Calculated properties

When the reaction HfCl4 → HfCl3* + Cl* (opening one of the surface's Si-O bonds) on amorphous SiO2 with 4.1 Si-CH3 groups/nm² (1.45 nm² cell) is calculated with r2SCAN+rVV10 (remark: an unconfirmed saddle; one patch of a glass that a learned potential made; the slab may have a lower form), the Hf-O distance at the transition state (a bond that the reaction forms) is 2.09 Å, the Cl-Si distance at the transition state (a bond that the reaction forms) is 2.31 Å, the Hf-Cl distance at the transition state (a bond that the reaction breaks) is 2.56 Å, the O-Si distance at the transition state (a bond that the reaction breaks) is 2.18 Å and the lower bound on the transition state's imaginary frequency is 116 cm-1.
When the reaction HfI4 → HfI3* + I* on a-Al2O3 (7.2 OH/nm²) (1.11 nm² cell) is calculated with r2SCAN+rVV10 (remark: one patch of a glass that a learned potential made; other bonds change too; the slab has a lower form), the Hf-O distance at the transition state (a bond that the reaction forms) is 2.20 Å, the I-Al distance at the transition state (a bond that the reaction forms) is 2.59 Å, the Hf-I distance at the transition state (a bond that the reaction breaks) is 3.84 Å and the lower bound on the transition state's imaginary frequency is 32 cm-1.